Computed values

PET-OMAD-S (machine-learned potential) gives Ag2Al2Se3S (C2) a shear modulus (Hill average) of 15.66 GPa, a Young's modulus (Hill average) of 41.57 GPa, a highest zone-centre vibration of the computed cell of 408.3 cm⁻¹, an energy of mixing from AgAlSe2 and AgAlS2 in the I-42d structure of 1.963 meV/atom, a Poisson's ratio (Hill average) of 0.327 and a longitudinal speed of sound in a polycrystal of 3.549 km/s.
PET-MAD-S 1.6 (machine-learned potential) gives V3Mo2Pd (P4/mmm) a shear modulus (Hill average) of 84.69 GPa, a Young's modulus (Hill average) of 220.0 GPa, an elastic constant C11 of 298.9 GPa, an elastic constant C12 of 139.1 GPa, an elastic constant C13 of 115.6 GPa and an elastic constant C33 of 301.1 GPa.